Computed values

According to r²SCAN with HSE06 band edges, a Ni substitutional on Mg in MgCuAs (P4/nmm) (growth conditions most conducive to defect formation) has an E$_{form}$ at the VBM (q = +1) of 2.10 eV, an E$_{form}$ at the VBM (q = 0) of 1.40 eV, an E$_{form}$ at the VBM (q = -1) of 1.50 eV and an E$_{form}$ at the VBM (q = -2) of 1.60 eV.
At the r2SCAN level, Dy$_{3}$Cu$_{4}$Sn$_{4}$ (1 0 0) (Immm) (Dy$_{3}$Cu$_{4}$Sn$_{4}$ termination above Dy$_{3}$Cu$_{4}$Sn$_{4}$) shows an out-of-plane displacement of outer tin atoms (positive away from the slab centre) of 0.24 Å and an out-of-plane displacement of outer copper atoms (positive away from the slab centre) of -0.25 Å.
At the r2SCAN level, the (001) surface of Pr2Tl (Pmmn) (ending in Tl over Pr) shows a surface energy per unit area of 0.94 J/m2.
According to r²SCAN with HSE06 band edges, a Li substitutional on Zn in Sr$_{2}$Zn$_{2}$O$_{2}$SeS (P3m1) (1c (2/3, 1/3, 0.26), at the chemical potentials most favorable to the defect) (remark: further charges may be stable) has an E$_{form}$ at the VBM (q = 0) of 1.43 eV and an E$_{form}$ at the VBM (q = -1) of 1.83 eV.
According to r²SCAN with HSE06 band edges, a Tm substitutional on In in In$_{2}$SnO$_{5}$ (Cmcm) (growth conditions most conducive to defect formation) has an E$_{form}$ at the VBM (q = 0) of 0.18 eV.
According to r²SCAN+rVV10 with HSE06 band edges, an Al substitutional on Mg in Mg$_{2}$Cd$_{3}$TeS$_{4}$ (I-4m2) (growth conditions most conducive to defect formation) has an E$_{form}$ at the VBM (q = +1) of -0.94 eV and an E$_{form}$ at the VBM (q = 0) of 0.79 eV.
According to r²SCAN with HSE06 band edges, P on S's site in Ga2S3 (Imm2) (site 4d at 0 0.33 0.24, in the growth that favours it most) (remark: further charges may be stable) has an E$_{form}$ at the VBM (q = 0) of 1.36 eV and an E$_{form}$ at the VBM (q = -1) of 1.87 eV.
According to HSE06, 3R-AgScO$_{2}$ (01-15) (half a plane of Ag termination above O, from the bulk band edges) has an electron affinity (EA) of 2.06 eV.
At the HSE06 level, the (10-11) surface of Sr3Mg2Cu2P4 (P-3m1) (ending in Cu over P, Sr, Mg and P, from the bulk band edges) shows an electron affinity (EA) of 2.39 eV.
According to r²SCAN with HSE06 band edges, N on Se's site in PtSnSe (Pca21) (in the growth that favours it most) has an E$_{form}$ at the VBM (q = +2) of 5.09 eV, an E$_{form}$ at the VBM (q = +1) of 4.76 eV, an E$_{form}$ at the VBM (q = 0) of 4.30 eV and an E$_{form}$ at the VBM (q = -1) of 4.69 eV.
According to r²SCAN+rVV10, a configurationally random alloy of Hf$_{0.619}$W$_{0.381}$Se$_{2}$ (P-3m1) has an avg. NN spacing (Hf–Se) of 2.65 Å and an avg. NN spacing (W–Se) of 2.59 Å.
At the r2SCAN level, CoBe$_{5}$ (1 0 0) (F-43m) (2 Be termination above Co) shows an electron work function of 4.70 eV.